DFT results

With r2SCAN, we obtain for the Si–N complex (Si_Ga–N_O) in IGZO (InGaZnO4) [P2/m] (cations ordered, O site, first shell of 2 Ga + 2 Zn with mean distance 2.03 Å, m_tot = 0 μB at q = +2 and 1 μB at q = +1, metastable (not lowest-energy) state at q = +2) (remark: one charge would lose its carrier to a band) a mass-weighted atomic displacement between the relaxed +2 and +1 charge states of 6.01 amu^½ Å and a largest atom displacement on changing charge state, +2/+1 of 0.62 angstrom.
Calculations on an O atom (neighbours Ga at 1.83 Å (which has 4 O), Zn at 1.95 Å (4 O), Zn at 2.04 Å (4 O), Zn at 2.10 Å (5 O)) in a-GaZnO (Ga:Zn = 1:5) (quenched sample no. 2, free of defects, convolved with a 1 eV broadening function, energies calibrated on the observed peak of ZnO) with r2SCAN with half a core hole (remark: such values missed their lab check; a learned potential made the glass) yield a location of the 5th of 5 maxima in the O K-edge absorption cross-section of 545.7 eV.